Simulation summary

Formula	Space group	Case	Functional	Remark	Ionization potential [eV]
InGa₂TeSe₂	Cm	two-dimensional crystal, 2-layer	r²SCAN+D3(BJ)	doubtful	5.28
RbAmO₂F₂	R3̄m	(112̄0) face, 8.5 Å thick layer	HSE	-	5.57
Mg₂SeI₂	P3̄m1	two-dimensional crystal, 2-layer	PBEsol+D3(BJ)	-	6.23
BaMgBiF	P4/nmm	(100) surface, 11.6 Å film	PBEsol+D3	-	2.96
Ge₃SeTe₂	P3m1	(112̄0) face, 10.2 Å thick layer	BEEF-vdW	-	5.07
Li₄BaBi₂	R3̄m	(101̄0) face, 7.0 Å thick layer	GGA-PBEsol	doubtful: the cells may differ in a second way, such as a distortion that only some of them made, so their differences needn't come from the stated change	3.04
PbSn2S3	P-3m1	(11-20) surface, 8.2 Å film	DFT-LDA	-	4.67
AlPS₄ (aluminum thiophosphate)	C2/m	two-dimensional crystal, 1L nanosheet	BLYP+D3	-	5.66
ZnMoF₆	C2/m	two-dimensional crystal, 2-layer	HLE17	-	9.18
AgAlS2	Pna21	(010) surface, 7.9 Å film	r²SCAN	-	6.31
Ga₃Al₂P₅	Imm2	(100) face, 3.9 Å thick layer	GGA-PBEsol	-	5.78
Ag₂SnSe₂Te	Cmc2₁	(010) face, 11.3 Å thick layer	DFT-LDA	-	5.43